Task: estimate the r2SCAN result for a thin (001)-oriented layer of V2W5 (thickness ≈ 14 Å, indexed as {310} in the underlying cubic cell, Cr substituted for the outermost W) (remark: doubtful).
Answer: D(E) averaged from about 0.2 eV below to about 0.2 eV above EF 0.737 states/eV per atom, electron spin polarization in an energy window around EF -1.46 % and largest atomic spin magnetic moment 3.333 μB

Q: What does LDA give for the (11-20) facet of ordered Sc2Ga0.5Al0.5N in P-6m2, #187 (t_film = 6.4 Å) (remark: doubtful)?
A: The D(E) averaged from about 0.2 eV below to about 0.2 eV above EF is 0.825 states/eV per atom.

Task: estimate the mBEEF result for the (100) surface of NbWMo4 in Cmm2 (9.5 Å film).
Answer: D(E) averaged from about 0.2 eV below to about 0.2 eV above EF 0.813 states/eV per atom

Q: What does PBEsol give for a thin (110)-oriented layer of YScCu (around 12 Å in thickness, indices relative to the ordered structure's axes)?
A: The D(E) averaged from about 0.2 eV below to about 0.2 eV above EF is 1.432 states/eV per atom.

Q: What does optB88-vdW give for the (0001) facet of BaMn3As3 in P6_3/m, #176 (t_film = 10.2 Å)?
A: The D(E) averaged from about 0.2 eV below to about 0.2 eV above EF is 0.687 states/eV per atom, the electron spin polarization in an energy window around EF is 43.15 % and the largest atomic spin magnetic moment is 0.722 μB.

Task: estimate the LDA result for the (100) facet of PtAl3 in Pnma, #62 (t_film = 13.7 Å).
Answer: D(E) averaged from about 0.2 eV below to about 0.2 eV above EF 0.364 states/eV per atom

Task: estimate the BEEF-vdW result for the (001) facet of PdAu3Sn6 in P2_1/c, #14 (t_film = 14.4 Å).
Answer: D(E) averaged from about 0.2 eV below to about 0.2 eV above EF 0.423 states/eV per atom

Q: What does r2SCAN+SOC give for BaCa4Zn in P4/mmm, #123?
A: The D(E) averaged from about 0.2 eV below to about 0.2 eV above EF is 1.228 states/eV per atom.